Computed values

Calculations on the band of the Si-O stretch of OH bonded to Si (mixed with the bend of OH bonded to Si; motion of the slab's own bonds; the highest in wavenumber of 3 such; one mode per cell) at the reacting site after the step O-HfBr3* + H → O-HfBr2* + HBr (earlier: HfBr4 binds at O-H and loses Br as HBr) on Q³ α-cristobalite SiO$_2$(101) surface (4.9 SiOH nm⁻²) (1.6 nm² supercell) with PBEsol (remark: such values missed their lab check in r2SCAN+rVV10; the product may have lower forms) yield a vibrational frequency in the harmonic approximation of 954 cm⁻¹.